Calculated properties

- monoclinic Pd2ZnSi(10-2) surface (space group P2_1), slab: large: RPBE adsorption energy of H by RPBE 0.01 eV, adsorption energy of CO by RPBE -0.79 eV, adsorption energy of H less that of CO by RPBE 0.80 eV
- Sr4WO7 (space group P21), (001) surface: RPBE adsorption energy of H by RPBE 0.20 eV
- rhombohedral ScNbN2(10-14) surface (space group R-3m): RPBE adsorption energy of H by RPBE 0.28 eV
- rhombohedral Mg4Pd5Sb4(0001) surface (space group R3m): RPBE adsorption energy of H by RPBE 0.14 eV
- tetragonal zirconium diphosphide(001) surface (space group P4/nmm): RPBE adsorption energy of H by RPBE -0.55 eV
- orthorhombic Nb2Mn4Si5(011) surface (space group Ibam): RPBE adsorption energy of H by RPBE -0.66 eV, adsorption energy of N by RPBE -1.12 eV, adsorption energy of H less that of N by RPBE 0.45 eV
- titanium nitride(100) surface, slab: large: RPBE adsorption energy of H by RPBE 0.40 eV
- trigonal MgScTa2N4(10-10) surface (space group P-3m1): RPBE adsorption energy of H by RPBE -0.78 eV
- Mg9Ni7Sn8 (space group F-43m), (111) surface: RPBE adsorption energy of H by RPBE -0.56 eV
- tetragonal Pd2PtAs(110) surface (space group I-4): RPBE adsorption energy of H by RPBE -0.33 eV
- orthorhombic Li7Pt2Ag9Sn6 (space group Pmm2): RPBE adsorption energy of H by RPBE -0.24 eV, adsorption energy of S by RPBE -1.32 eV, adsorption energy of H less that of S by RPBE 1.08 eV
- Heusler Ni2TiSn(110) surface: RPBE adsorption energy of H by RPBE -0.72 eV, adsorption energy of CO by RPBE -1.59 eV, adsorption energy of H less that of CO by RPBE 0.87 eV
- cubic CrIr3(111) surface (space group Pm-3m): RPBE adsorption energy of H by RPBE -0.49 eV, adsorption energy of OH by RPBE 0.00 eV, adsorption energy of H less that of OH by RPBE -0.48 eV
- orthorhombic RbAcSiO4(210) surface (space group Pnma): RPBE (remark: relaxed again to a c axis 10% longer than its try's) adsorption energy of H by RPBE 1.19 eV
- triclinic Cs2NiPd29S4(001) surface (space group P1): RPBE adsorption energy of H by RPBE 0.02 eV
- orthorhombic ScMg2Ni(010) surface (space group Cmcm), slab: large: RPBE adsorption energy of H by RPBE -0.09 eV, adsorption energy of CO by RPBE -0.41 eV, adsorption energy of H less that of CO by RPBE 0.32 eV
- monoclinic In31Bi29O(001) surface (space group Cm): RPBE adsorption energy of H by RPBE -0.38 eV, adsorption energy of OH by RPBE 0.07 eV, adsorption energy of H less that of OH by RPBE -0.45 eV
- tetragonal Ta3W4C3(001) surface (space group I4/mmm), slab: large: RPBE adsorption energy of H by RPBE -0.23 eV
- orthorhombic K2PdHg2(010) surface (space group Cmce), slab: large: RPBE (remark: relaxed again to an a axis 10% longer than its try's) adsorption energy of H by RPBE -0.03 eV, adsorption energy of CO by RPBE -0.81 eV, adsorption energy of H less that of CO by RPBE 0.78 eV
- orthorhombic SrRuSn2(010) surface (space group Cmcm), slab: large: RPBE adsorption energy of H by RPBE -0.13 eV, adsorption energy of CH3 by RPBE 0.81 eV, adsorption energy of H less that of CH3 by RPBE -0.94 eV
- TlCu6Pd25S14 (space group Cm), (001) surface: RPBE adsorption energy of H by RPBE -0.27 eV
- tetragonal NiPd3(112) surface (space group I4/mmm): RPBE adsorption energy of H by RPBE -0.35 eV, adsorption energy of O by RPBE 1.05 eV, adsorption energy of H less that of O by RPBE -1.40 eV
- rhombohedral Rh4Pd2Pt(0001) surface (space group R-3m): RPBE adsorption energy of H by RPBE -0.20 eV
- orthorhombic ZrTiSi4 (space group Amm2), slab: large: RPBE adsorption energy of H by RPBE -0.44 eV
- cubic MnGa4(110) surface (space group Im-3m): RPBE adsorption energy of H by RPBE -0.24 eV, adsorption energy of OH by RPBE -0.49 eV, adsorption energy of H less that of OH by RPBE 0.25 eV
- MoCr2C2 (space group Pnma), (101) surface, slab: large: RPBE adsorption energy of H by RPBE -0.55 eV
- Ni2Pt9CuZn3Al (space group Pmmm), (101) surface: RPBE adsorption energy of H by RPBE -0.51 eV, adsorption energy of OH by RPBE 0.05 eV, adsorption energy of H less that of OH by RPBE -0.56 eV
- tetragonal Ta6NbPdSe(001) surface (space group P4/nmm): RPBE adsorption energy of H by RPBE 0.58 eV
- Zr2Cd3 (space group I4/mmm), (001) surface, slab: large: RPBE adsorption energy of H by RPBE 0.31 eV, adsorption energy of OH by RPBE 0.18 eV, adsorption energy of H less that of OH by RPBE 0.13 eV
- Mg2Pt2SbTe (space group P-4m2): RPBE adsorption energy of H by RPBE -0.23 eV
- cubic Ga32As31(110) surface (space group P-43m): RPBE (remark: relaxed again to a volume 9% larger than its try's) adsorption energy of H by RPBE -0.42 eV
- tetragonal Ti29N35(001) surface (space group I4/m), slab: large: RPBE adsorption energy of H by RPBE -0.63 eV